First-principles data

Calculations on V substituting for Ti in Cs2TiP2 in Ibam (1 in 6) with r2SCAN+rVV10 yield a substitutional energy of 1.18 eV. Calculations on gallium incorporated on the mercury sublattice (Ga_Hg) (site 1 of 2) in AgHg2BSe4 in I-4 (1/8 substitution) with DFT (PBEsol) (remark: doubtful) yield a substitutional energy of -0.42 eV. Calculations on chromium incorporated on the yttrium sublattice (Cr_Y) in M-YTaO4 in C2/c (1/4 substitution) with r2SCAN meta-GGA (remark: doubtful: it includes the strain energy of another functional's geometry) yield a substitutional energy of 6.10 eV. Calculations on Ge substituting for S in SnS2 in I41/amd (1 in 16) with DFT (PBEsol) (remark: doubtful) yield a substitutional energy of 2.36 eV. Calculations on Ni substituting for Ir in BaIr2RhGa4 in R-3m (1 in 8) with r2SCAN meta-GGA yield a substitutional energy of 0.48 eV. Calculations on In substituting for Fe in FeCo2Ga in Fm-3m (1 in 8) with OFR2 (remark: doubtful: it includes the strain energy of another functional's geometry) yield a substitutional energy of 1.49 eV. Calculations on cobalt incorporated on the tin sublattice (Co_Sn) in rock-salt SnSe in Fm-3m (1/16 substitution) with DFT-LDA (remark: doubtful: it includes the strain energy of another functional's geometry) yield a substitutional energy of 3.13 eV. Calculations on tellurium incorporated on the sulfur sublattice (Te_S) (7-fold site) in Na2PtS2 in Cmc21 (1/12 substitution) with r2SCAN-L (remark: doubtful: it includes the strain energy of another functional's geometry) yield a substitutional energy of 0.90 eV.